Calculated properties

a ZrSSe (S-Zr-Se from the bottom) on ZrSe₂ bilayer in AbC AbC stacking (anion positions in capital letters, lowest plane first, strained to remove the lattice mismatch) was studied in DFT-LDA (remark: not checked against measurements; rough, as the gap is nearly or fully closed), where its distance from the top atomic plane of the lower layer to the bottom atomic plane of the upper layer equals 2.798 Å, its change in electrostatic potential from the bottom vacuum to the top vacuum equals -43.7 mV, its ω_shear (rigid layers) equals 19.3 cm⁻¹ and its layer-breathing mode (LBM) frequency for rigid layers equals 39.4 cm⁻¹.